DFT results

Sr2IrCuO6 (space group I4/m), (100) surface, 10.6 Å film
functional: r²SCAN
remark: not the ground state
surface energy σ: 1.23 J/m2

CaSc₄Ga₅ (space group P4/mmm), (101)-oriented surface, 9.9 Å thick
functional: v2-sregTM
density of electronic states g(E) within roughly 0.2 eV on either side of the Fermi level: 0.642 states/eV per atom